Calculated properties

| formula | space group | system | functional | remark | result |
|---|---|---|---|---|---|
| Nb5Mo4 | P-3m1 | - | r2SCAN+SOC | - | DOS within ~0.2 eV of E_F 0.622 states/eV per atom |
| LaHfNbN3 | P2_1/m | (100) surface plane, 16.7 Å film | vdW-DF-C09 | - | DOS within ~0.2 eV of E_F 0.379 states/eV per atom |
| Lu2CAt2 | P-3m1 | isolated sheet, 3 layers | rev-vdW-DF2 | - | DOS within ~0.2 eV of E_F 0.102 states/eV per atom |
| CaCuIn | P-62m | - | r2SCAN-L | - | DOS within ~0.2 eV of E_F 0.547 states/eV per atom |
| La3AuAg3 | Imm2 | (100) surface plane, 7.4 Å film | PBEsol | - | DOS within ~0.2 eV of E_F 0.870 states/eV per atom |
| PtCuAl | F-43m | (110) surface, 4.1 Å film | r2SCAN+SOC | - | DOS within ~0.2 eV of E_F 0.374 states/eV per atom |
| Nb4AuAlC2 | P-6m2 | (11-20) surface plane, 7.8 Å film | WC | - | DOS within ~0.2 eV of E_F 0.625 states/eV per atom |
| Zr3AlN | - | (110) thin film, about 10 Å thick, with In for the outermost Al | HSE06 | - | DOS within ~0.2 eV of E_F 0.580 states/eV per atom |
| Y3CuAl5 | P-62m | - | r2SCAN+D3(BJ)-ATM | - | DOS within ~0.2 eV of E_F 0.382 states/eV per atom |
| PtNi2Ga | I-4m2 | (100) surface plane, 5.6 Å film | HISS | - | DOS within ~0.2 eV of E_F 0.457 states/eV per atom |
| Mg4PtSi2 | R-3m | (11-20) surface plane, 4.4 Å film | r²SCAN | - | DOS within ~0.2 eV of E_F 0.415 states/eV per atom |
| Cs2HgF6 | Fm-3m | (110) surface plane, 9.6 Å film | mBEEF | doubtful: the cells may be in different spin or electronic states, so their differences needn't come from the stated change | DOS within ~0.2 eV of E_F 1.119 states/eV per atom |
| Zr2Ni7 | C2/m | - | BEEF-vdW | - | DOS within ~0.2 eV of E_F 0.846 states/eV per atom |
| Ta3V2C5 | - | (100) thin film, about 9 Å thick ({211} on the underlying cubic axes), with W for the outermost Ta | HSE06 | - | DOS within ~0.2 eV of E_F 0.303 states/eV per atom |
| CaCu2As2 | P4/nmm | (100) surface, 8.2 Å film | WC | - | DOS within ~0.2 eV of E_F 0.522 states/eV per atom |
| Zr2CrZn | P4/mmm | - | HSE06 | - | DOS within ~0.2 eV of E_F 0.796 states/eV per atom; average Fermi velocity 3.827 10⁵ m/s |
| Mg5Zr4 | I4/mmm | (100) surface plane, 9.8 Å film | r2SCAN+SOC | doubtful | DOS within ~0.2 eV of E_F 0.661 states/eV per atom |
| NiBiSe | P213 | (001) surface, 12.3 Å film | PBEsol | - | DOS within ~0.2 eV of E_F 0.529 states/eV per atom |
| CaY5Se6 | C2/m | (010) surface plane, 6.0 Å film | PBEsol | - | DOS within ~0.2 eV of E_F 0.608 states/eV per atom |
| SrCa2Ir | Cmcm | (001) surface plane, 4.6 Å film | HSE06 | - | DOS within ~0.2 eV of E_F 0.483 states/eV per atom |
| TiPd2In | Fm-3m | (110) surface, 9.0 Å film | PBEsol | - | DOS within ~0.2 eV of E_F 0.952 states/eV per atom |
| HfTi4N5 | Immm | (010) surface, 8.6 Å film | PBEsol | doubtful | DOS within ~0.2 eV of E_F 0.554 states/eV per atom |
| AuGa | P6_3/mmc | (11-20) surface plane, 9.6 Å film | r2SCAN+SOC | - | DOS within ~0.2 eV of E_F 0.397 states/eV per atom |
| NbV2 | P6_3/mmc | (10-10) surface plane, 4.4 Å film | HSE06 | - | DOS within ~0.2 eV of E_F 0.942 states/eV per atom |